Calculated properties

rev-vdW-DF2 predicts that surface-bound Ta(C2H4)I4 on aluminum-terminated Al3Ta(110) has a largest Ta-I bond length inside the adsorbate of 3.06 Å.